Simulation summary

Calculations on monoclinic LiYH4 (P21/m) with hybrid DFT (HSE06) yield a calculated band gap of 0.95 eV. With hybrid DFT (HSE06), we obtain for orthorhombic ZnGa(PO4)F2 (Pna21) a calculated band gap of 6.00 eV. With r²SCAN+rVV10, we obtain for SrCu2GeSe4 (P3121) a calculated band gap of 0.91 eV. Calculations on HgIn2S4 thiospinel with DD-r²SCANH with spin-orbit coupling yield a calculated band gap of 1.65 eV. Experiment gives it a band gap of 2.0 eV (spinel). Calculations on NaLi2SF (P3m1) with hybrid DFT (HSE06) yield a calculated band gap of 4.13 eV. Calculations on monoclinic Cu16Mg7PtSi8Se24S8 (Cm) with r²SCANh yield a calculated band gap of 0.80 eV. With hybrid DFT (HSE06), we obtain for monoclinic Hg2BeBr2Cl2 (C2) a calculated band gap of 3.75 eV. With DFT (r2SCAN), we obtain for cubic IrSi2 (Fm-3m) a calculated band gap of 0.00 eV.